First-principles data

InGaZnO4 [P2/m], scandium-on-gallium substitution (Sc_Ga), Ga and Zn ordered in rows, charge 0, atom: O with 1 Ga at 1.87 Å, 2 Zn at 1.97 to 2.33 Å and 1 Sc at 2.01 Å, 2.0 Å from the defect by HSE06 ΔSCF on r2SCAN geometries (remark: such values missed their lab check) => O 1s binding energy shift with respect to the corresponding site in the pristine bulk -0.26 eV, O 1s core-level shift with respect to the site-averaged pristine bulk value 0.01 eV